First-principles data

GFN1-xTB (tight binding) predicts that ordered Si0.5Ge0.5 (No. 4) has an energy of mixing from Ge and Si in the P43212 structure of -61.86 meV/atom.